{"formula": "rhenium", "sg": "Im-3m, cubic", "xc": "DFT (LDA)", "density of states N(E) averaged over approximately EF ± 0.2 eV [states/eV per atom]": 1.007, "avg. Fermi velocity vF [10⁵ m/s]": 7.612, "orientationally averaged unscreened plasma frequency [eV]": 11.05, "mean ρ0 × λ over crystal directions [10⁻¹⁶ Ω m²]": 3.491}